[r2SCAN meta-GGA] ZrInSeS [R3m], (11-20) surface, 7.2 Å film: surface energy σ = 0.6 J/m2
[HISS] VO [P4/nmm], (100) surface, 4.2 Å film (remark: doubtful: it includes the strain energy of another functional's geometry): surface energy σ = 1.1 J/m2
[LDA+U] Rb2CuCl2Br2 [Cmce], (001) surface, 10.7 Å film (remark: doubtful: it includes the strain energy of another functional's geometry): surface energy σ = 0.2 J/m2
[BEEF-vdW] ZrNb₂C₂(100) surface [Immm, #71], 9.7 Å film (remark: doubtful: it includes the strain energy of another functional's geometry): surface energy σ = 3.1 J/m2
[MACE-MPA-0 (machine-learned potential)] Au₈Al(100) surface [C2/m, #12], 4.4 Å film: surface energy σ = 0.9 J/m2
[MACE-MPA-0 (machine-learned potential)] ScZr2Au6 [C2/m], (100) surface, 4.3 Å film: surface energy σ = 1.5 J/m2
[HSE06 hybrid DFT] GaBN2 [P3m1], (11-20) surface, 8.6 Å film: surface energy σ = 0.5 J/m2
[DFT-LDA] CaMg5Cu2 [Immm], (100) surface, 10.2 Å film: surface energy σ = 0.9 J/m2
[HSE06 hybrid DFT] Mg₃Y₃IrPt₂(101̄0) surface [P6̄2m, #189], 18.9 Å film (remark: doubtful: it includes the strain energy of another functional's geometry): surface energy σ = 1.2 J/m2
[PBEsol+SOC] IrNi(101̄0) surface [R3̄m, #166], 5.3 Å film (remark: doubtful: it includes the strain energy of another functional's geometry): surface energy σ = 2.9 J/m2
[r2SCAN+SOC] tysonite-type bismuth trifluoride(0001) surface, 10.7 Å film: surface energy σ = 0.3 J/m2
[HSE06 hybrid DFT] W3Mo [I4/mmm], (100) surface, 6.7 Å film (remark: doubtful: it includes the strain energy of another functional's geometry): surface energy σ = 3.7 J/m2